First-principles data

crystal & symmetry & theory & result \\
\hline
BaAg2Au4 & I4/mmm & r²SCAN & 5p orbital population per Ba atom (occupied states) 6.0; centre of gravity of the occupied Ba 5p states with respect to the Fermi energy -13.37 eV; 4d orbital population per Ag atom (occupied states) 9.9; centre of gravity of the occupied Ag 4d states with respect to the Fermi energy -4.47 eV; 5d orbital population per Au atom (occupied states) 9.8; centre of gravity of the occupied Au 5d states with respect to the Fermi energy -4.18 eV \\
Y4ScPd5 & P4/mmm & r²SCAN & 4d orbital population per Y atom (occupied states) 2.0; centre of gravity of the occupied Y 4d states with respect to the Fermi energy -2.48 eV; 3d orbital population per Sc atom (occupied states) 1.7; centre of gravity of the occupied Sc 3d states with respect to the Fermi energy -2.32 eV; 4d orbital population per Pd atom (occupied states) 9.3; centre of gravity of the occupied Pd 4d states with respect to the Fermi energy -3.48 eV \\